First-principles data

TiSi, (010) film, about 7 Å thick by AM05 → density of states within about 0.2 eV of the Fermi energy 0.680 states/eV per atom
NaNbWO₆ [R3, #146], vanadium incorporated on the W sublattice, on 1 of 4 sublattice sites by optB88-vdW (remark: doubtful) → total magnetic moment per cell 0.327 μB, largest single-site spin moment (m_max) 0.026 μB